Computed values

| formula | system | theory | result |
|---|---|---|---|
| CCCHCHCHCC_ads on rhodium (100) | - | rev-vdW-DF2 | shortest bond from adsorbate C to surface Rh 1.95 Å; longest C-C bond length within the adsorbate 1.46 Å |
| CH₂CHCH adsorbed on silicon-terminated RhSi(011) with the MnP structure (lattice axes b < a < c) and a precoverage of 6.3 Cl per nm² | A = 1.58 nm² | rev-vdW-DF2 | shortest bond from adsorbate C to surface Rh 2.08 Å; longest C-H bond length within the adsorbate 1.10 Å; longest C-C bond length within the adsorbate 1.48 Å |